Simulation summary

[DFT-r2SCAN] Pt₅Zn in P4/mmm, No. 123, (110)-oriented surface, 9.7 Å film (remark: doubtful): DOS near E_F (about ±0.2 eV) = 1.120 states/eV per atom
[r2SCAN-L] Ti₃In in Fm3̄m, No. 225: DOS near E_F (about ±0.2 eV) = 0.965 states/eV per atom, average Fermi velocity = 2.372 10⁵ m/s, spin polarization near the Fermi level = -22.09 %, maximum spin magnetic moment on a single atom = 1.251 μB
[DFT-r2SCAN] LaNbPO in P4/nmm, (100) surface, 6.0 Å film: DOS near E_F (about ±0.2 eV) = 0.667 states/eV per atom
[DFT-r2SCAN] Nb3W4Mo in P4mm, (110) surface, 6.7 Å film: DOS near E_F (about ±0.2 eV) = 0.999 states/eV per atom
[BEEF-vdW] Ga₂Al₂N₃P in R3m, No. 160: DOS near E_F (about ±0.2 eV) = 0.080 states/eV per atom
[rev-vdW-DF2] Sc₂Ge in P4/nmm, No. 129, (101)-oriented surface, 10.6 Å film: DOS near E_F (about ±0.2 eV) = 1.396 states/eV per atom
[DFT-HSE06] CaZr4Zn5 in P4/mmm, (101) surface, 6.6 Å film: DOS near E_F (about ±0.2 eV) = 0.699 states/eV per atom
[optPBE-vdW] Hf₃N in P6₃22, No. 182, (112̄0)-oriented surface, 11.0 Å film: DOS near E_F (about ±0.2 eV) = 0.957 states/eV per atom
[DFT-r2SCAN] SrCuZnGe2, (100) film, about 9 Å thick (on the ordered crystal's own axes), with Cd for the outermost Zn: DOS near E_F (about ±0.2 eV) = 0.466 states/eV per atom
[HSE12] Mg₃RhPt₂In₃ in P6̄2m, No. 189, (101̄0)-oriented surface, 13.3 Å film: DOS near E_F (about ±0.2 eV) = 0.354 states/eV per atom
[DFT-PBEsol] MoPt4 in I4/mmm, (110) surface, 3.9 Å film: DOS near E_F (about ±0.2 eV) = 1.446 states/eV per atom
[DFT-PBEsol] Pd3S2 in R32, (10-11) surface, 8.7 Å film: DOS near E_F (about ±0.2 eV) = 0.428 states/eV per atom
[HSE03+SOC] BaCa₂Au₂ in Cmc2₁, No. 36 (remark: doubtful): DOS near E_F (about ±0.2 eV) = 0.603 states/eV per atom
[DFT-r2SCAN] CoCuO₃ in R3̄, No. 148, (112̄0)-oriented surface, 7.2 Å film (remark: doubtful: the cell isn't fully relaxed): DOS near E_F (about ±0.2 eV) = 0.414 states/eV per atom, spin polarization near the Fermi level = -18.42 %, maximum spin magnetic moment on a single atom = 1.809 μB
[TASK] L12 ZrAl3 in Pm-3m, (111) surface, 9.4 Å film: DOS near E_F (about ±0.2 eV) = 0.268 states/eV per atom
[DFT-PBEsol] CrMn₂Ni in P4/mmm, No. 123 (remark: doubtful): DOS near E_F (about ±0.2 eV) = 0.902 states/eV per atom, average Fermi velocity = 2.077 10⁵ m/s, spin polarization near the Fermi level = -50.37 %, G_VRH = 79.18 GPa, Young's modulus E in the Hill approximation = 206.6 GPa, elastic constant C11 = 227.5 GPa
[DFT-PBEsol] Ta4W, (100) film, about 7 Å thick ({210} on the underlying cubic axes), with V for the outermost Ta: DOS near E_F (about ±0.2 eV) = 1.176 states/eV per atom
[MGGAC] Zr₃Cu₄Al₂ in C2/m, No. 12, (110)-oriented surface, 7.6 Å film: DOS near E_F (about ±0.2 eV) = 0.940 states/eV per atom
[DFT-r2SCAN] Hf2PSe2 in R-3m, sheet, 2 layers: DOS near E_F (about ±0.2 eV) = 0.295 states/eV per atom
[r2SCAN+rVV10] PdNi₄Cu₄ in I4/mmm, No. 139: DOS near E_F (about ±0.2 eV) = 0.769 states/eV per atom, spin polarization near the Fermi level = -56.41 %, maximum spin magnetic moment on a single atom = 0.556 μB
[mBEEF] Ta₃Pd in Cmmm, No. 65, (100)-oriented surface, 5.2 Å film: DOS near E_F (about ±0.2 eV) = 1.042 states/eV per atom
[r2SCAN+SOC] YCuZn in P6̄2m, No. 189: DOS near E_F (about ±0.2 eV) = 0.648 states/eV per atom
[DFT-HSE06] Mg₂IrSi₂ in P4/mbm, No. 127, (100)-oriented surface, 6.2 Å film: DOS near E_F (about ±0.2 eV) = 0.363 states/eV per atom
[r2SCAN+SOC] RhPt3 in R-3m: DOS near E_F (about ±0.2 eV) = 1.643 states/eV per atom, average Fermi velocity = 3.427 10⁵ m/s
[DFT-HSE06] Bi2AsTe in R-3m, (10-10) surface, 6.5 Å film (remark: doubtful): DOS near E_F (about ±0.2 eV) = 0.365 states/eV per atom
[DFT-HSE06] CaFeSn₃ in I4mm, No. 107, (100)-oriented surface, 4.7 Å film: DOS near E_F (about ±0.2 eV) = 0.421 states/eV per atom, spin polarization near the Fermi level = 37.83 %, maximum spin magnetic moment on a single atom = 2.844 μB
[DFT-HSE06] Zr₄NbN₄ in I4/m, No. 87, (100)-oriented surface, 7.1 Å film: DOS near E_F (about ±0.2 eV) = 0.280 states/eV per atom
[DFT-PBEsol] In3Ga4Ge2 in P-62m, (10-10) surface, 12.5 Å film: DOS near E_F (about ±0.2 eV) = 0.420 states/eV per atom
[DFT-HSE06] VW₅Mo₆ in Immm, No. 71, (001)-oriented surface, 19.9 Å film (remark: doubtful): DOS near E_F (about ±0.2 eV) = 0.471 states/eV per atom
[DFT-r2SCAN] Ir₂RhAl₈ in Immm, No. 71, (001)-oriented surface, 17.1 Å film: DOS near E_F (about ±0.2 eV) = 0.299 states/eV per atom
[DFT-r2SCAN] Fe₂CoPd₃ in P4/mmm, No. 123, (110)-oriented surface, 5.6 Å film: DOS near E_F (about ±0.2 eV) = 0.749 states/eV per atom, maximum spin magnetic moment on a single atom = 3.436 μB
[DFT-PBEsol] Zn₄Al₃ in P6₃/m, No. 176, (0001)-oriented surface, 4.6 Å film (remark: doubtful): DOS near E_F (about ±0.2 eV) = 0.494 states/eV per atom